DFT results

formula & case & theory & remark & net Bader charge on the molecule [e] & maximum bond length in the molecule [Å] & largest single-atom displacement of the glass network [Å] & strain energy of the glass network [eV] \\
\hline
a-SiO2 & one NH3 molecule, solute at rest in its lowest-energy site in one amorphous cell, centred 2.22 Å from the nearest atom of the solute-free host, minimum solute–host separation r(N–Si) = 2.02 Å & r²SCAN+rVV10 & a learned potential made the glass & 0.06 & 1.023 & 0.29 & 1.19 \\